* amorphous indium gallium oxide with an atomic In:Ga ratio of 1:2, O atom (bonded to 3 Ga; to 1 In and 2 Ga without the defect; 2.05 Å from the defect) at interstitial H (charge -1; as a hydroxyl; nearest metals In at 2.6 Å, In at 2.7 Å, Ga at 2.9 Å, Ga at 3.0 Å and Ga at 3.2 Å): r²SCAN (remark: such values missed their lab check; a learned potential made the glass; metals trap two of the electrons, and in HSE06 such forms are almost never as stable as charge +1; includes a lasting rearrangement of the glass) NQCC C_Q for ¹⁷O 4.58 MHz, EFG asymmetry parameter η 0.48